First-principles data

When a film of titanium aluminide (101) on Mg-terminated potassium magnesium fluoride (001) is calculated with r2SCAN+rVV10 (remark: this method failed a lab check: a work of adhesion's change between two substrates), the work of separation W_sep is 0.60 J/m2, the adhesion energy W_ad (capped at twice the metal's surface energy) is 0.60 J/m2 and the Young's contact angle is 135 °.
We ran r2SCAN+rVV10 on P-4m2 Si3Ge(112) [diamond structure (110)] on R-3m Sb2Te3(0001) and found that its work of separation W_sep is 0.61 J/m2, its shortest nearest-neighbor distance across the interface is 2.56 Å and its potential step due to the interface dipole is 0.33 eV.
We ran r2SCAN+rVV10 on a thallium(0001) [P6₃/mmc]/Te₂SO₇(110) [Pmn2₁] junction (remark: this method failed a lab check: work of separation) and found that its work of separation W_sep is 0.61 J/m2.
When an AuSn₄(001) [Ccce]/carbon(0001) [P6₃/mmc] junction is calculated with r2SCAN+rVV10, the work of separation W_sep is 0.28 J/m2, the shortest nearest-neighbor distance across the interface is 3.58 Å and the contact potential across the interface is 0.09 eV.
We ran r2SCAN+rVV10 on a hafnium diboride (112̄0) [P6/mmm]/cobalt(100) [Fm3̄m] junction and found that its work of separation W_sep is 4.20 J/m2, its shortest nearest-neighbor distance across the interface is 2.11 Å and its contact potential across the interface is -0.13 eV.
We ran r2SCAN+rVV10 on a Gd₃NbO₇(010) [Cmcm]/zirconia(001) [P4₂/nmc] junction and found that its work of separation W_sep is 1.85 J/m2, its shortest nearest-neighbor distance across the interface is 2.10 Å and its potential step due to the interface dipole is 0.23 eV.
We ran r2SCAN+rVV10 on a titanium trisulfide (001) [P2₁/m]/aluminum arsenide (110) [F4̄3m] junction and found that its work of separation W_sep is 0.23 J/m2, its shortest nearest-neighbor distance across the interface is 2.58 Å and its potential step due to the interface dipole is -0.53 eV.
When a film of bismuth(0001) on Y-terminated yttrium diboride (112̄1) is calculated with r2SCAN+rVV10 (remark: this method failed its lab check), the work of separation W_sep is 1.36 J/m2 and the Young's contact angle is 0 °.
We ran r2SCAN+rVV10 on a SiGe(110) [F4̄3m]/ScPdSb(110) [F4̄3m] junction and found that its work of separation W_sep is 1.89 J/m2, its shortest nearest-neighbor distance across the interface is 2.45 Å and its potential step due to the interface dipole is 0.99 eV.
We ran r2SCAN+rVV10 on a tantalum(V) nitride (001) [Cmcm]/RbTmO₂(101̄4) [R3̄m] junction and found that its work of separation W_sep is 1.44 J/m2, its shortest nearest-neighbor distance across the interface is 1.99 Å and its potential step due to the interface dipole is 3.04 eV.
We ran r2SCAN+rVV10 on a hafnium(101̄1) [P6₃/mmc]/SrP(101̄0) [P6̄2m] junction (remark: this method failed a lab check: work of separation) and found that its work of separation W_sep is 2.33 J/m2.
When a RuAl₂(101) [Fddd]/titanium dioxide (101) [I4₁/amd] junction is calculated with r2SCAN+rVV10, the work of separation W_sep is 1.30 J/m2, the shortest nearest-neighbor distance across the interface is 1.81 Å and the potential step due to the interface dipole is -0.48 eV.
When a platinum(II) sulfide (110) [P4₂/mmc]/cadmium telluride (110) [F4̄3m] junction is calculated with r2SCAN+rVV10, the work of separation W_sep is 0.71 J/m2, the shortest nearest-neighbor distance across the interface is 2.53 Å and the potential step due to the interface dipole is 0.67 eV.
We ran r2SCAN+rVV10 on P4/nmm SrTiN2(001) on F-43m InP(100) and found that its work of separation W_sep is 0.79 J/m2, its shortest nearest-neighbor distance across the interface is 2.12 Å and its potential step due to the interface dipole is -1.54 eV.
When an InGaSb₂(100) [P4̄m2] [zincblende (110)]/silver aluminum telluride (110) [I4̄2d] junction, lattice match 4 is calculated with r2SCAN+rVV10, the ideal work of separation is 0.46 J/m2, the distance between the closest film and substrate atoms is 2.62 Å and the interface dipole barrier is -0.19 eV.
We ran r2SCAN+rVV10 on a rubidium hexachloroplatinate (110) [Fm3̄m]/gallium phosphide (110) [F4̄3m] junction and found that its work of separation W_sep is 0.42 J/m2, its shortest nearest-neighbor distance across the interface is 2.08 Å and its potential step due to the interface dipole is 1.10 eV.
We ran r2SCAN+rVV10 on Li(110) on TiN(110) (rock salt structure) and found that its work of separation W_sep is 2.55 J/m2, its adhesion energy W_ad (capped at twice the metal's surface energy) is 1.10 J/m2, its Young's contact angle is 0 ° and its equilibrium interfacial distance d_0 is 1.85 Å.
We ran r2SCAN+rVV10 on a dinickel silicide (001) [Pnma]/nickel antimonide (101̄1) [P6₃/mmc] junction and found that its work of separation W_sep is 2.86 J/m2, its shortest nearest-neighbor distance across the interface is 2.15 Å and its contact potential across the interface is 0.08 eV.
We ran r2SCAN+rVV10 on Pm-3m LaSn3(111) on P63/mmc CuS(0001) and found that its work of separation W_sep is 1.27 J/m2, its shortest nearest-neighbor distance across the interface is 2.98 Å and its contact potential across the interface is -1.86 eV.
We ran r2SCAN+rVV10 on a Ni₃Sn₄(001) [C2/m]/Si₃Ge(110) [P4̄m2] [diamond structure (100)] junction (remark: this method failed a lab check: work of separation) and found that its work of separation W_sep is 1.75 J/m2.
We ran r2SCAN+rVV10 on Pnma HfSi(210) on Fm-3m HfC(100) and found that its work of separation W_sep is 1.99 J/m2, its shortest nearest-neighbor distance across the interface is 1.93 Å and its contact potential across the interface is -0.03 eV.
When a gadolinium aluminate (100) [Pnma]/sodium pentasulfide (011) [Pnma] junction is calculated with r2SCAN+rVV10, the work of separation W_sep is 0.41 J/m2, the shortest nearest-neighbor distance across the interface is 2.34 Å and the potential step due to the interface dipole is 0.97 eV.
When a TiW(110) [Fd3̄m] [bcc (110)]/copper germanium sulfide (010) [Cc] junction is calculated with r2SCAN+rVV10 (remark: this method failed a lab check: work of separation), the work of separation W_sep is 2.97 J/m2.
We ran r2SCAN+rVV10 on a film of lithium(110) on molybdenum monoboride (110) and found that its work of separation W_sep is 2.49 J/m2, its adhesion energy W_ad (capped at twice the metal's surface energy) is 1.10 J/m2, its Young's contact angle is 0 ° and its equilibrium interfacial distance d_0 is 1.68 Å.